First-principles data

Task: estimate the GGA-PBEsol result for CoAuIn3 in P3m1, #156.
Answer: density of states within about 0.2 eV of the Fermi energy 0.346 states/eV per atom, G_Hill 41.97 GPa, VRH-averaged elastic modulus E 111.1 GPa, elastic stiffness coefficient c11 151.5 GPa, elastic stiffness coefficient c12 85.06 GPa and elastic stiffness coefficient c13 69.20 GPa